Computed values

As1 Hf1 Sb1 Zr1 (P-3m1) / PET-MAD-S 1.6 (machine-learned potential) / mean atomic volume 22.0 A^3/atom
Li2H2Zn2C2SeO7 (Cm), far configuration / HSE06 / lattice constant a 11.08 Å / cell parameter along the b axis 6.887 Å / c 11.54 Å / shortest Se–Se distance 4.355 Å
Ga1 In1 N5 Sc3(010) (Imm2), t_film = 6.8 Å / r²SCAN / surface energy 1.12 J m-2
TiVInC (P-3m1), Sn substituting for In, 1 in 8 / PBEsol / ΔE_sub -0.16 eV
Ga1 In1 Se3 (P2_1/m), 2D sheet, number of layers: 2 / GAM / EA 4.58 eV
Ag1 Au1 S4 Sn1 Sr1 (C2) / BEEF-vdW / mean atomic volume 26.6 A^3/atom
Sr2Pd4CuGe3 (C222) / PBEsol / average DOS within approximately ±0.4 eV of the Fermi level 0.523 states/eV per atom
Ag2 Bi2 Sr1(100) (P4/nmm), t_film = 7.1 Å / HSE06 (remark: doubtful: it includes the strain energy of another functional's geometry) / surface energy 0.53 J m-2
Nb1 S5 V1 (P2_1/m) / vdW-DF2 / average DOS within approximately ±0.4 eV of the Fermi level 0.423 states/eV per atom
Hf1 N8 Nb5 Ta2 (P1), neutral nitrogen vacancy (site 7 of 8), periodic cell with 32 atoms / PBEsol+DMFT / highest long-lived on-site d-electron moment in the paramagnetic (PM) phase 0.111 Bohr magnetons / maximum instantaneous local moment of a d shell 1.614 Bohr magnetons
Co1 Sn1 U1(10-10) (P-62m), t_film = 6.0 Å / MACE-MPA-0 (machine-learned potential) / surface energy 1.49 J m-2
Z-phase TaCrN(110), t_film = 8.5 Å / PBEsol / average DOS within approximately ±0.2 eV of the Fermi level 0.429 states/eV per atom